Simulation summary

Crystal, System, Theory, Remark, Peak total electron-impact ionization cross section [Å²], Electron energy at the peak of the ionization cross section [eV]
gaseous SiMe2(NHSiMe3), name: dimethyl(trimethylsilylamido)silicon, binary-encounter-Bethe (BEB) theory on Hartree-Fock orbitals with an ωB97M-V threshold, not checked against measurements, 23.2, 70
gaseous NbMe4, name: tetramethylniobium, binary-encounter-Bethe (BEB) theory on Hartree-Fock orbitals with an ωB97M-V threshold, not checked against measurements; Hartree-Fock's electronic state may differ from DFT's, 17.6, 70
gaseous GaMe3(NH3), name: amminetrimethylgallium, binary-encounter-Bethe (BEB) theory on Hartree-Fock orbitals with an ωB97M-V threshold, not checked against measurements, 15.8, 73
gaseous AlHMe2, name: hydridodimethylaluminium (DMAH), binary-encounter-Bethe (BEB) theory on Hartree-Fock orbitals with an ωB97M-V threshold, not checked against measurements, 9.65, 66
gaseous TeH(NHMe), name: hydrido(methylamido)tellurium, binary-encounter-Bethe (BEB) theory on Hartree-Fock orbitals with an ωB97M-V threshold, not checked against measurements, 10.6, 64
gaseous WO(NMe2), name: (dimethylamido)oxotungsten, binary-encounter-Bethe (BEB) theory on Hartree-Fock orbitals with an ωB97M-V threshold, not checked against measurements; Hartree-Fock's electronic state may differ from DFT's, 13.7, 78
gaseous Ni(MeCp)(OH), name: hydroxo(methylcyclopentadienyl)nickel, binary-encounter-Bethe (BEB) theory on Hartree-Fock orbitals with an ωB97M-V threshold, not checked against measurements; its ionization threshold is unsure; Hartree-Fock's electronic state may differ from DFT's, 16.7, 84
gaseous AlMe2(NH3), name: amminedimethylaluminium, binary-encounter-Bethe (BEB) theory on Hartree-Fock orbitals with an ωB97M-V threshold, not checked against measurements, 13.3, 63
gaseous WF5(NHtBu), name: (tert-butylamido)pentafluorotungsten, binary-encounter-Bethe (BEB) theory on Hartree-Fock orbitals with an ωB97M-V threshold, not checked against measurements; Hartree-Fock's electronic state may differ from DFT's, 18.9, 99
gaseous SiMe3, name: trimethylsilyl radical, binary-encounter-Bethe (BEB) theory on Hartree-Fock orbitals with an ωB97M-V threshold, not checked against measurements, 12.5, 68
gaseous Si(OMe)3(OCH2CF3), "name: trimethoxy(2,2,2-trifluoroethoxy)silane", binary-encounter-Bethe (BEB) theory on Hartree-Fock orbitals with an ωB97M-V threshold, not checked against measurements, 22.0, 96
gaseous WF5(SH), name: pentafluoro(sulfanyl)tungsten, binary-encounter-Bethe (BEB) theory on Hartree-Fock orbitals with an ωB97M-V threshold, not checked against measurements; Hartree-Fock's electronic state may differ from DFT's, 10.9, 107